Calculations on VS₃ (P-1) with r2SCAN+D3(BJ) yield a volume of 17.6 Å³/atom. With HSE06+D3(BJ), we obtain for AsI₂ (P-1) a calculated band gap of 1.91 eV. Calculations on Cr₃Ti₅C₂N₂ (C2) with PET-OMat-S (machine-learned potential) (remark: without LO-TO splitting) yield a highest zone-center phonon of 704 cm-1. Calculations on CuCdGaS3 (Cc) (P1 order with 71% unlike pairs) with r2SCAN meta-GGA yield an electron effective mass of 0.14 m_e. Calculations on PbGe₃Te₄ (R3m) (external pressure of 3 GPa) with WC yield a calculated smallest direct gap of 0.439 eV. With SCAN0, we obtain for chromium sulfide chloride (P3m1) (external pressure of 2 GPa) a calculated band gap of 4.01 eV. Calculations on Au₂Ba₄O (P2₁/m) with MACE-MPA-0 (machine-learned potential) yield a volume of 39.2 Å³/atom. With HSE06@PBE, we obtain for Mg3Cd2Zn3O8 (Cm) (at 6 GPa) a calculated band gap of 2.08 eV.